{"formula": "bare W(110)", "case": "I atom (bonded to Hf, and to W of the surface; one of 2 alike) of intact adsorbed HfI4, coverage 0.88 per nm²", "xc": "r²SCAN on r²SCAN+rVV10 geometries", "remark": "partly dissociated, with a bond stretched by over 18%", "ground-state q_Bader(I) [e]": -0.53, "atoms-in-molecules (AIM) charge on I with the core vacancy present and its charge counted [e]": -0.07, "increase in the adsorbate's Bader electron population with the core hole (an overestimate of the charge transfer)": 0.74}